When full-Heusler TaFe2Al [Fm-3m] (+1.6% biaxial strain in the (110) plane) is calculated with EAM (force field), the strain-induced change in total energy is 4.220 meV per atom and the mean biaxial stress (tension positive) is 2.945 GPa.